Calculated properties

formula	symmetry	system	functional	remark	result
Si4GeCSn2	Pm	-	DFT (PBEsol)	-	ΔE_f 0.34 eV atom⁻¹
tiemannite (mercury selenide)	-	Li substituting for Hg, 25% Li substitution	DFT (LDA)	-	calculated gap between the highest occupied and lowest unoccupied levels 0.000 eV
MgBeSi₂P₄	I4̄, no. 82	In substituting for Si (site 1 of 2), 1 out of 10	DFT (r2SCAN)	-	cell parameter a 5.352 Å; lattice parameter c 10.64 Å; average distance from the impurity site to the 4 nearest atoms 2.501 Å; per-atom volume change ΔV/V_0 1.781 %
(110) CaAgF₄ surface	I4₁/a, no. 88	slab thickness = 8.1 Å	DFT (PBEsol)	doubtful: the cells may differ in a second way, such as a distortion that only some of them made, so their differences needn't come from the stated change	surface energy γ 0.33 J/m2